Calculated properties

According to Quantum ESPRESSO (PBE, charged gate), CH3/Ge2/H under 1.5% tensile strain at a hole density of 8.5×10¹² cm⁻² has an electric-field-induced change in Eg of 10 meV, a Vg of 0.0710 V and a gate-stack CET of 1.70 nm.